Calculations on kyawthuite (BiSbO4) (C2/c, no. 15) with HSE06 yield a computed band gap of 3.69 eV.
With r2SCAN+rVV10, we obtain for PbTe (Cmcm, no. 63) a field gradient Vzz (Pb) of -16.5 ×10²¹ V/m², a field gradient's asymmetry (Pb) of 0.13, a field gradient Vzz (Te) of -1.28 ×10²¹ V/m² and a field gradient's asymmetry (Te) of 0.28.
Calculations on AgBiO2 (C2/m, no. 12) with r2SCAN shifted to the HSE06 gap yield a refractive index at 589 nm (at 29° from a) of 2.35, a refractive index at 589 nm (at 36° from c) of 2.43 and a refractive index at 589 nm (along b) of 2.57.
Calculations on LaCuZn (C2/m, no. 12) with r²SCAN yield a reflectance (450 nm) of 54 %, a reflectance (550 nm) of 61 %, a reflectance (633 nm) of 63 % and a reflectance (650 nm) of 63 %.